Computed values

monoclinic HfO₂(-111) hydroxylated to 2.3 OH/nm² at terminal sites and 2.3 OH/nm² at bridging sites, reaction Ru(dmbd)(CO)3 → Ru(dmbd)(CO)2* + CO (Ru(dmbd)(CO)3 = tricarbonyl(2,3-dimethylbutadiene)ruthenium), 1.31 nm² supercell, gas pressure 10 Pa; transition-state theory on ωB97M-V//r²SCAN+rVV10 (remark: not checked against measurements; with estimated vibrations); Ea for desorption of the gaseous product (Arrhenius, 250 °C) 0.58 eV; base-10 logarithm of the product desorption rate constant in s⁻¹ at 250 °C 8.1
TiN (100), bare, reaction [C3H7O]* + Ru(tmm)(CO)3 → [C3H7O]Ru(tmm)(CO)2* + CO (Ru(tmm)(CO)3 = tricarbonyl(trimethylenemethane)ruthenium) at a full inhibitor layer of isopropanol (bound by iPrOH → C3H7O* + ½ H2; 5.0 per nm²), less one molecule per cell,, surface cell area 1.78 nm²; rev-vdW-DF2//r²SCAN+rVV10 (remark: not checked against measurements; from a constrained structure, not a true saddle; other bonds change too); ETS − E(separated reactants) 3.35 eV
a-SiO₂ substrate with 4.1 Si-CH₃ sites per square nanometre, reaction Mo(PhEt)2 → Mo(PhEt)* + PhEt (Mo(PhEt)2 = bis(ethylbenzene)molybdenum), surface cell area 1.45 nm²; r²SCAN+rVV10 (remark: not checked against measurements; may include the release of crowding strain; one patch of a glass that a learned potential made; the slab may have a lower form); reaction energy to the fully separated products, referenced to the separated reactants 2.26 eV